DFT results

substitutional Si on Ni sites at the (110) twin boundary of MnP-type NiSi, one antisite atom per 0.68 nm² | RPBE (remark: not checked against measurements) | segregation energy at the most stable site, relative to a substitutional site in bulk NiSi (negative = favorable segregation): -0.41 eV